Simulation summary

| formula | functional | remark | result |
|---|---|---|---|
| the reaction CH3CCHCCH2* → CH2CCHCCH2* + H* on Sc/Si-terminated ScSi(010) (axes c < a < b) | harmonic transition-state theory on rev-vdW-DF2 | this method missed its lab check on barriers | log10 of the forward rate constant in s⁻¹ (200 °C) 2.6; log10 of the forward rate constant in s⁻¹ (300 °C) 4.4; log10 of the forward rate constant in s⁻¹ (400 °C) 5.7; log10 of the backward rate constant in s⁻¹ (300 °C, per site at unit coverages) 3.5 |
| surface reaction C2H5(ads) + O(ads) → CH3CH(ads) + OH(ads) on Rh(211) | harmonic transition-state theory on RPBE//rev-vdW-DF2 | - | log10 of the forward rate constant in s⁻¹ (200 °C, per site at unit coverages) -2.9; log10 of the forward rate constant in s⁻¹ (300 °C, per site at unit coverages) -0.3; log10 of the forward rate constant in s⁻¹ (400 °C, per site at unit coverages) 1.6; log10 of the backward rate constant in s⁻¹ (300 °C, per site at unit coverages) -3.0 |